Simulation summary

Cs2NaI3 (Pnma, No. 62) | HSEsol | cell volume per atom: 48 Å3/atom
ordered ZrI1.25Br0.75 (Cm, No. 8) | HSEsol | cell volume per atom: 30 Å3/atom